DFT results

| compound | symmetry | system | theory | result |
|---|---|---|---|---|
| ordered Sn0.25Ge0.3125Si0.4375 | P3m1 | C atom occupying a Si lattice site (site 5 of 7), site fraction 1/21 | WC | calculated ε(lowest unoccupied) − ε(highest occupied) 0.000 eV |
| tetradymite Bi2STe2 | - | Er atom occupying a Bi lattice site, site fraction 1/14 | HISS | calculated ε(lowest unoccupied) − ε(highest occupied) 0.979 eV; total spin magnetic moment of the cell 3 μB; largest local spin magnetic moment μ_spin 2.997 μB |
| ordered Ge0.7Si0.3 | Cm | neutral Ge vacancy (site 2 of 7), 30-atom simulation cell | DFT-HSE06 | calculated ε(lowest unoccupied) − ε(highest occupied) 0.000 eV |
| AlAs4Ga6Sb3 | P1 | neutral Ga-on-Sb antisite (site 3 of 3), 28-atom simulation cell | DFT-PBEsol | calculated ε(lowest unoccupied) − ε(highest occupied) 0.000 eV |